DFT results

Y₄GaSb (C2/c, No. 15) by r2SCAN meta-GGA => Sb quadrupolar coupling magnitude 121 MHz, maximum antimony nuclear quadrupole resonance (NQR) frequency 34.4 MHz
Tl₂AgHgCl₆ (C2/m, No. 12) by r²SCAN+rVV10 => Hg quadrupolar coupling magnitude 407 MHz, maximum mercury nuclear quadrupole resonance (NQR) frequency 205 MHz